| compound | theory | remark | result |
|---|---|---|---|
| amorphous Hf93Ti7 oxide | r²SCAN with HSE06's shift | a learned potential made the glass | theoretical Tauc gap 4.57 eV; refractive index at 633 nm 2.109 |
| non-crystalline In₀.₄Sn₀.₂₆Mg₀.₂₄W₀.₁O₁.₆₆ | r²SCAN with HSE06's shift | a learned potential made the glass | theoretical Tauc gap 3.15 eV; refractive index at 633 nm 2.018 |
| amorphous Hf62Mg14Al13La11 oxide | r²SCAN with HSE06's shift | a learned potential made the glass | theoretical Tauc gap 5.54 eV; refractive index at 633 nm 2.014 |
| non-crystalline Zr₀.₅₈Ti₀.₃Si₀.₁₂Ox | r²SCAN with HSE06's shift | a learned potential made the glass | theoretical Tauc gap 4.42 eV; refractive index at 633 nm 2.175 |
| amorphous Ta74Te26 oxide | r²SCAN with HSE06's shift | a learned potential made the glass | theoretical Tauc gap 4.35 eV; refractive index at 633 nm 2.118 |
| non-crystalline silicon boron oxynitride (B/(Si+B) = 0.29, N/(N+O) = 0.3) | r²SCAN with HSE06's shift | a learned potential made the glass | theoretical Tauc gap 5.25 eV; refractive index at 633 nm 1.617 |
| non-crystalline Al₀.₇₂Mg₀.₂₃Nb₀.₀₅O₁.₄₄ | r²SCAN with HSE06's shift | a learned potential made the glass | theoretical Tauc gap 4.45 eV; refractive index at 633 nm 1.713 |
| non-crystalline silicon yttrium oxynitride (Y/(Si+Y) = 0.23, N/(N+O) = 0.59) | r²SCAN with HSE06's shift | a learned potential made the glass | theoretical Tauc gap 4.72 eV; refractive index at 633 nm 1.936 |
| non-crystalline Se₀.₃₅Ge₀.₃₃Te₀.₃₂ | r²SCAN with HSE06's shift | a learned potential made the glass; this method failed a lab check: Tauc gap, between like materials | theoretical Tauc gap 0.926 eV |
| non-crystalline Al₀.₄₆Ca₀.₂₅B₀.₁₉Si₀.₁O₁.₄₂ | r²SCAN with HSE06's shift | a learned potential made the glass | theoretical Tauc gap 6.19 eV; refractive index at 633 nm 1.641 |
| non-crystalline hafnium zirconium barium aluminum oxynitride (Zr/(Hf+Zr+Ba+Al) = 0.3, Ba/(Hf+Zr+Ba+Al) = 0.17, Al/(Hf+Zr+Ba+Al) = 0.12, N/(N+O) = 0.25) | r²SCAN with HSE06's shift | a learned potential made the glass | theoretical Tauc gap 3.70 eV; refractive index at 633 nm 2.194 |
| non-crystalline Al₀.₈₁Hf₀.₁₉O₁.₅₉ | r²SCAN with HSE06's shift | a learned potential made the glass | theoretical Tauc gap 5.87 eV; refractive index at 633 nm 1.769 |
| amorphous Hf77La23 oxynitride with 30% N | r²SCAN with HSE06's shift | a learned potential made the glass | theoretical Tauc gap 3.52 eV; refractive index at 633 nm 2.293 |
| amorphous Ta65Hf35 oxide | r²SCAN with HSE06's shift | a learned potential made the glass | theoretical Tauc gap 4.77 eV; refractive index at 633 nm 2.081 |
| amorphous Ta81Sr12Mg7 oxide | r²SCAN with HSE06's shift | a learned potential made the glass | theoretical Tauc gap 4.71 eV; refractive index at 633 nm 2.049 |
| non-crystalline Se₀.₅₈S₀.₂₉As₀.₁₃ | r²SCAN with HSE06's shift | a learned potential made the glass; this method failed a lab check: Tauc gap, between like materials | theoretical Tauc gap 1.76 eV |
| amorphous Y64Nb36 oxide | r²SCAN with HSE06's shift | a learned potential made the glass | theoretical Tauc gap 4.62 eV; refractive index at 633 nm 2.083 |
| non-crystalline Te₀.₄₂Sb₀.₂₃Ge₀.₂₂S₀.₁₃ | r²SCAN with HSE06's shift | a learned potential made the glass; this method failed a lab check: Tauc gap, between like materials | theoretical Tauc gap 0.623 eV |
| non-crystalline Ti₀.₅Zr₀.₃₆Si₀.₁₄Ox | r²SCAN with HSE06's shift | a learned potential made the glass | theoretical Tauc gap 4.28 eV; refractive index at 633 nm 2.188 |
| non-crystalline Te₀.₄₂Sb₀.₃Se₀.₁₈As₀.₁ | r²SCAN with HSE06's shift | a learned potential made the glass; this method failed a lab check: Tauc gap, between like materials | theoretical Tauc gap 0.752 eV |
| non-crystalline Al₀.₄₁Hf₀.₃₆Zr₀.₂₃O₁.₇₉ | r²SCAN with HSE06's shift | a learned potential made the glass | theoretical Tauc gap 5.50 eV; refractive index at 633 nm 1.976 |
| non-crystalline Zr₀.₅₇Ta₀.₄₃O₂.₂₁ | r²SCAN with HSE06's shift | a learned potential made the glass | theoretical Tauc gap 4.77 eV; refractive index at 633 nm 2.163 |
| amorphous Ti85Zr15 oxide | r²SCAN with HSE06's shift | a learned potential made the glass | theoretical Tauc gap 4.09 eV; refractive index at 633 nm 2.407 |
| amorphous As14Ge5Sb5Se76 | r²SCAN with HSE06's shift | a learned potential made the glass; this method failed a lab check: Tauc gap, between like materials | theoretical Tauc gap 1.50 eV |